First-principles data

At the r2SCAN+rVV10 level, a (110)-oriented SrSnP surface (space group No. 129) shows a work function of 3.65 eV.